Simulation summary

bare (110)-oriented NiAl surface, ordered monolayer of the carboxylic acid C7H6O2 (R-COOH → RCOO* + ½ H2, R = phenyl) by optB88-vdW on rev-vdW-DF2 geometries (remark: this kind of calculation missed its lab check) → energetically most favourable coverage on a per-molecule basis, of 3.46 and 4.33 4.33 molecules/nm²
unmodified silver (111), ordered monolayer of the amine C18H39N (R-NH2 → RNH2*, R = octadecyl) by r2SCAN+rVV10 on rev-vdW-DF2 geometries (remark: this kind of calculation missed its lab check; at one density or more, not every molecule is bonded to the surface) → surface coverage that minimizes the energy per molecule (out of 3.97, 4.63 and 5.56) 5.56 molecules/nm²
unmodified niobium (110), ordered monolayer of the thiol C8H18S (R-SH → RS* + ½ H2, R = octyl) by rev-vdW-DF2 (remark: this kind of calculation missed its lab check) → surface coverage that minimizes the energy per molecule (out of 3.72, 4.34 and 5.21) 4.34 molecules/nm²
bare Ni(111), ordered monolayer of the carboxylic acid C12H24O3 (R-COOH → RCOO* + ½ H2, R = 11-hydroxyundecyl) by rev-vdW-DF2 (remark: this kind of calculation missed its lab check) → surface coverage that minimizes the energy per molecule (out of 3.85, 4.81 and 5.5) 3.85 molecules/nm²